CdGaAlSSe3 in P1, -1% biaxial strain parallel to (001)
functional: r2SCAN
mean atomic volume: 25.1 Å³/atom

Nb3Zn2 in I4/mmm, cell parameters taken from Nb3Au2
functional: HSE06
calculated band-gap energy: 0.00 eV

CoBiS in Pmn21, +1.5% biaxial strain in the (010) plane
functional: HSE06
mean atomic volume: 18.5 Å³/atom

GaBP2 in P-4m2
functional: HSEsol
calculated band-gap energy: 1.10 eV